DFT results

With r2SCAN, we obtain for Zr at the fcc Rh Σ5 (310)[001] symmetric tilt GB (Rh-site substitution at the loosest site, GB area per solute 0.91 nm²) (remark: this method missed its lab check) a segregation energy relative to a substitutional site in bulk Rh (negative = favorable segregation) of -0.88 eV.